First-principles data

InRuO4 [I41md], (100) surface by r2SCAN => γ_surf 0.9 J/m²